Simulation summary

Within GGA-PBEsol, Au4Li3 in Immm is found to have a bulk modulus of 82 GPa.
Within MACE-MPA-0 (machine-learned potential), Ru3GaGe2 in P6/mmm is found to have a bulk modulus of 152 GPa.